Task: estimate the r2SCAN result for the F_i-B_Si associate in 4H-silicon carbide (4H polytype, charge 0, Cs symmetry, local vibrational mode: the 2nd highest of 4, mostly of atoms other than the defect's F and B, in a phonon gap) (remark: the structure may be metastable in r2SCAN).
Answer: fraction of the mode's kinetic energy on a C atom 1.71 Å from the defect's B atom (larger fraction of 2 such atoms) 0.33, kinetic energy fraction of the mode localized on the smaller contributor of the 2 C neighbors at 1.71 Å from the defect B 0.27 and kinetic energy distribution (KED) fraction for the B atom in the defect 0.09

Task: estimate the r2SCAN result for the H_i-H_i associate in ferroelectric orthorhombic hafnium oxide (charge 0, C1 symmetry, local vibrational mode: the 4th highest of 4, mainly a rattling of the whole H2 molecule).
Answer: kinetic energy distribution (KED) fraction for one of the two H atoms in the defect 0.66 and proportion of the vibrational mode's kinetic energy carried by the other atom of the defect's H pair 0.24

Task: estimate the r2SCAN result for N on O's site next to interstitial Cu in α-quartz SiO2 (P3221) (charge +2, C1 symmetry, local vibrational mode: the only one, in a phonon gap).
Answer: kinetic energy distribution (KED) fraction for the N atom in the defect 0.58, fraction of the mode's kinetic energy on a nearby O atom (larger contribution of 2 such atoms) 0.10, kinetic energy fraction of the mode localized on a Si neighbor at 1.75 Å from the defect N 0.10, kinetic energy fraction of the mode localized on a Si neighbor at 1.76 Å from the defect N 0.08, fraction of the mode's kinetic energy on a nearby O atom (smaller contribution of 2 such atoms) 0.07 and angle between the c axis and the displacement of the defect N atom 54 deg

Task: estimate the r2SCAN result for Mg on Si's site in beta-Si3N4 (P63/m) (charge -2, Cs symmetry, local vibrational mode: the highest of 3, mostly of atoms other than the defect's Mg).
Answer: mode kinetic energy fraction on N at 1.94 Å from the defect Mg atom (higher value of 2 such neighbors) 0.41 and fractional contribution to the mode's kinetic energy from the smaller contributor of 2 nitrogen atoms 1.94 Å from the defect's magnesium 0.32

Task: estimate the r2SCAN result for the O_i-Pt_Si associate in diamond cubic silicon (Fd-3m, No. 227) (charge +1, Cs symmetry, local vibrational mode: the highest of 2, an asymmetric Si-O-Si stretch).
Answer: kinetic energy distribution (KED) fraction for the O atom in the defect 0.81, kinetic energy fraction of the mode localized on a Si neighbor at 1.61 Å from the defect O 0.10, kinetic energy fraction of the mode localized on a Si neighbor at 1.62 Å from the defect O 0.09 and vibration angle of the defect's O atom from a ⟨111⟩ direction 0 deg

Task: estimate the r2SCAN result for the H_i-Li_Ga associate in hexagonal gallium nitride (charge -1, C3v symmetry, local vibrational mode: the 4th highest of 6, mostly of atoms other than the defect's H and Li, in a phonon gap).
Answer: fractional contribution to the kinetic energy of the mode from one nitrogen atom located 1.01 Å from the defect hydrogen 0.47, proportion of the vibrational mode's kinetic energy carried by an N neighbour 1.92 Å away from the Li of the defect (greatest share of 3 such neighbours) 0.09, proportion of the vibrational mode's kinetic energy carried by an N neighbour 1.92 Å away from the Li of the defect (2nd greatest share of 3 such neighbours) 0.08, fraction of the mode's kinetic energy on an N atom 1.92 Å from the defect's Li (3rd largest fraction among 3 such atoms) 0.08, kinetic energy distribution (KED) fraction for the Li atom in the defect 0.07 and kinetic energy distribution (KED) fraction for the H atom in the defect 0.03

Task: estimate the r2SCAN result for a N_i center in bixbyite indium oxide (Ia-3, No. 206) (charge +3, C2 symmetry, local vibrational mode: the 2nd highest of 3, an asymmetric O-N-O stretch).
Answer: kinetic energy distribution (KED) fraction for the N atom in the defect 0.62, mode kinetic energy fraction on O at 1.27 Å from the defect N atom (higher value of 2 such neighbors) 0.19, fractional contribution to the mode's kinetic energy from the smaller contributor of 2 oxygen atoms 1.27 Å from the defect's nitrogen 0.18 and vibration angle of the defect's N atom from a ⟨110⟩ direction 15 deg

Task: estimate the r2SCAN result for the Cl_O-Be_Ga associate in β-gallium oxide (C2/m, No. 12) (charge 0, at a 4-fold site of Ga and a 3-fold site of O, Cs symmetry, local vibrational mode: the highest of 2).
Answer: kinetic energy distribution (KED) fraction for the Be atom in the defect 0.65, mode kinetic energy fraction on O at 1.59 Å from the defect Be atom (higher value of 2 such neighbors) 0.13 and fractional contribution to the mode's kinetic energy from the smaller contributor of 2 oxygen atoms 1.59 Å from the defect's beryllium 0.13